compound, symmetry, system, functional, remark, result
a-InGaZnO4 (cooling rate 3 K/ps), -, "O atom (bonded to 1 Ga and 2 Zn; 3.02 Å from the defect) at an O vacancy holding one H (charge +1; as H on metal; the missing O was bonded to 3 Ga; nearest metals Ga at 1.6 Å, Ga at 2.1 Å, Ga at 2.7 Å, Ga at 2.8 Å and In at 3.3 Å)", r2SCAN, "not checked against measurements; a learned potential made the glass; includes a lasting rearrangement of the glass; without the cell's charged background, about 0.2 eV higher per unit of positive charge; with the core hole its sign may differ", "initial-state contribution to the O 1s binding energy shift from the average over O atoms in the defect-free film -0.17 eV; ΔE_B(O 1s, initial state) with respect to the same site in the defect-free cell 0.10 eV"
nitrogen-containing SiO2 on the (110) surface of silicon, -, Si atom (bonded to 3 O at 1.62 to 1.63 Å; 0.0 Å from the defect's centre; 6.1 Å into the amorphous SiO2 from the interface) at a Si dangling bond (backed by three O) (charge 0; spin moment 1 μB; 6.1 Å into the amorphous SiO2 from the interface) in a stack, HSE06, one small model of the interface, net charge on Si from ground-state IAO population analysis 1.38 e
"P42/nmc-phase HfO2 with 6.25% La cation substitution, charge-compensated by vacancies on 1.56% of O sites, plus uncompensated vacancies on another 3.12% of O sites", -, "zero external stress, random alloy modelled by one Hf30La2O61 SQS", r²SCAN+rVV10, "not checked against measurements; the tetragonal cell is distorted, and is tetragonal only on average", calculated E_g (counting any defect levels) 1.24 eV
near-interface O vacancy in a-Al2O3/β-Ga2O3(-201), -, "0.7 Å into the amorphous Al2O3 from interface 2, total charge 0, reaction: the O vacancy + H2 → 2 H on its cations", RPBE + transition-state theory with a kT/h prefactor, one path at one site in one model; not checked against measurements, "decadic logarithm of the forward rate constant in 1/s, corrected for zero-point energy, at 125 °C 10.7; decadic logarithm of the forward rate constant in 1/s, corrected for zero-point energy, at 400 °C 11.8; log10(k_reverse [s⁻¹]) at 125 °C, incl. ZPE -2.7; log10(k_reverse [s⁻¹]) at 400 °C, incl. ZPE 3.9"
single silicon adatom on the silicon-terminated (101) face of MnP-structured NiSi, -, most stable rearrangement of the surface atoms found with 1×1 periodicity, RPBE, the same calculation in r2SCAN missed its lab check on pure metals' adatoms; this form of the face wouldn't be stable in equilibrium, migration energy along [010] 0.02 eV
one Fe atom on substrate-free monolayer 1H-MoSe2 with one vacant Mo site, -, -, rev-vdW-DF2 on r²SCAN+rVV10 geometries, the same calculation in r2SCAN+rVV10 missed its lab check, "−ΔE_ads at the most stable site, relative to the free atom 8.49 eV; energy at the most stable site relative to an adatom on the pristine sheet -6.63 eV"
gas-phase reaction Hf(N(CH3)2)3Cp + HOSiH2OSiH2OH → Hf(OSiH2OSiH2OH)(N(CH3)2)2Cp + HN(CH3)2, -, second reactant: a molecular model of a pair of neighbouring silanols; surface modeled: silica, ωB97X-D3(BJ), -, "singlet TS entropy relative to isolated reactants (T = 298 K, p = 1 bar) -249.9 J/(mol K); vibrational zero-point component of Δ‡H on the singlet PES referenced to the separated reactants 11.7 kJ/mol"
wet-etch step in which aqueous HF2⁻ cleaves the SiC or SiCO model cluster Si(CH2SiH3)2F-CH2SiH3 at the Si-C bond, -, "3 additional explicit water molecules, 1 M etchant, associative pathway, not the lowest path found", r²SCAN-D4/SMD//B3LYP-D4, this method missed its lab check, "effective activation Gibbs energy at 25 °C (maximum rise above the lowest preceding minimum, reactants included) 144.3 kJ/mol"
oxygen vacancy near the a-Al2O3/a-InGaZn4O7 interface, -, "0.2 Å into the amorphous Al2O3 from interface 1, total charge 0, reaction: the O vacancy + H2 → 2 H on its cations", r²SCAN+rVV10, one path at one site in one model; not checked against measurements, "initial-state energy relative to the isolated neutral site and gas-phase H2 0.71 eV; TS energy referenced to the separated reactants, neutral site and gas-phase H2 1.33 eV; final-state energy on the reaction path, measured from the unreacted neutral site and isolated H2 -0.09 eV"
gaseous TiCl3(OMe), -, name: trichloro(methoxo)titanium, ωB97X-D3(BJ), -, zero-point energy 1.269 eV
dissociative electron capture by gaseous VOCl to give VO⁻ and atomic chlorine, -, -, B2GP-PLYP-D3(BJ)//ωB97X-D3(BJ), not checked against measurements; spin-contaminated, thermodynamic energy threshold E_thr at 0 K 3.47 eV
gaseous Ta(OH), -, -, r²SCAN-D4//PBE0-D3(BJ), spin-orbit coupling is treated only roughly, energy of the quintet relative to the triplet 6.7 kJ/mol; relative energy of the broken-symmetry singlet (triplet = 0) -0.8 kJ/mol
"tBuCOOH adsorbed on dried amorphous SiO2, with strained, exposed Si and 1.4 free OH per nm²", -, 0.69 intact molecules per nm², rev-vdW-DF2//r²SCAN+rVV10, "the same calculation in r2SCAN+rVV10 missed its lab check; one small patch, and a learned potential made the glass; the surface is metastable, as it has a lower form; at best metastable, as a reacted form is lower in r2SCAN+rVV10", adsorption energy (negative if bound) -1.60 eV
gaseous SnMe2(OH), -, name: hydroxodimethyltin, ωB97X-D3(BJ), -, maximum Hirshfeld spin on an individual methyl ligand 0.13; unpaired spin population on the hydroxyl ligand from Hirshfeld analysis 0.09
HfSiO4, I41/amd, "P replacing Si, charge 0, spin 1/2, about C2 symmetry, nucleus: O with 1 P at 1.68 Å and 2 Hf at 2.12 to 2.17 Å, 1.68 Å from the atom with the most spin, mean of 2 alike", r²SCAN on HSE06 geometries, this charge is never the stable one, ¹⁷O C_Q -4.05 MHz; local spin population from Voronoi analysis 0.168 electrons
zinc-blende AlP, F-43m, "Sb replacing Al, uncharged defects, concentration 1×10^20 cm^-3", HSE06 (partly with r²SCAN force constants) + T-matrix and Boltzmann transport, "the same calculation in r2SCAN missed its lab check; from a small supercell, whose images affect the defect strongly; rough, as an atom is too loosely held to be harmonic; the force constants are rough", relative lowering of the 300 K lattice thermal conductivity 74 %; increase in inverse thermal conductivity at room temperature 26 m K/kW
"Sn–O bond-breaking reaction in the etching of SnO2 by aqueous HF2⁻ with NH4⁺, modeled by the Sn(OH)3-OSn(OH)3 cluster", -, "reactants plus 3 explicit H2O, preformed etchant complex conc. 1 M, incoming group attaches to the metal first", PBE0-D3(BJ)/SMD//B3LYP-D4, "this method missed its lab check; the change with temperature is unreliable; the metal has fewer neighbors than in many solids, so may react far more easily than its film; the metal may hold too few waters; ωB97M-V's barriers on metals are below measured ones; forms with a further bridge, which can be much lower, were left out", "log10 k (Eyring, per bond, k in s⁻¹, 80 °C, 1 M preassociated etchant) 5.8"
clean C54-TiSi2(001) slab, -, "C atom (in C4H10N; bonded to 2 H, N and C; one of 2 alike) of reacted Ta(NtBu)(NEt2)3 (split into C12H29N3Ta (on Si and Ti) and C4H10N (on Si and Ti)), adsorbate coverage of 0.64 per nm²", r²SCAN ΔSCF on r²SCAN+rVV10 geometries, "its lab check passed, but had no case like this; the thin slab distorts; the surface is metastable, as it has a lower form; other products may be lower", "C 1s BE (vs. E_F, one-point calibration to experiment) 285.74 eV"
the gas-phase dissociative ionization e⁻ + SiCl2(NMe2)2 → SiCl2(NMe2)⁺ + NMe2 + 2 e⁻, -, -, B2GP-PLYP-D3(BJ)//ωB97X-D3(BJ), not checked against measurements, thermodynamic energy threshold E_thr at 0 K 10.76 eV
gas-phase protolysis Rh(C2H4)2Cp + HCl → Rh(C2H4)2Cl + CpH, -, -, PBE0-D3(BJ)//ωB97X-D3(BJ), the same calculation in ωB97M-V missed its lab check on transition metals' reaction enthalpies, heat of reaction ΔH at 298 K 87.2 kJ/mol
Al7BN8, Cm, "interstitial Zn, an ordered alloy", HSE06, a lower state may be missing; a further charge may be stable; this method missed its lab check, most positive stable charge 2 e; q_min (lowest stable charge state) 0.00 e
reaction Ru(EtCp)* → Ru* + (EtCp)* on Ru/Si-terminated CsCl-type RuSi(110), -, -, optB88-vdW//rev-vdW-DF2, the same calculation in rev-vdW-DF2 missed its lab check, "forward barrier E_a,fwd, referenced to the adsorbed reactant 2.25 eV"
sinoite (Si2N2O), -, "Si vacancy, charge -1, spin 1/2, about C1 symmetry, nucleus: O with 2 Si at 1.63 to 1.81 Å, 3.05 Å from the atom with the most spin", HSE06, this charge is never the stable one, net p-electron spin within the atom's projector augmented-wave sphere 0.009 electrons
short-circuited Pd(111)/wurtzite ZnO(0001)/Pd(111) capacitor, -, "single-domain film of 8 cation layers, abrupt interfaces, fcc-Pd coherently strained to the film", PBEsol in Quantum ESPRESSO on r²SCAN+rVV10 geometries, "the same calculation in HSE06 missed its lab check; sensitive to spin; a band edge is near the Fermi level in r2SCAN+rVV10, so carriers may spill into the film", n-type SBH (polarization away from the interface) -0.13 eV; electron injection barrier at the electrode to which the polarization points 0.03 eV; depth of the valence-band maximum below the electrode Fermi level (P away from the interface) 0.91 eV; Schottky barrier for holes Φ_Bp (P toward the contact) 0.75 eV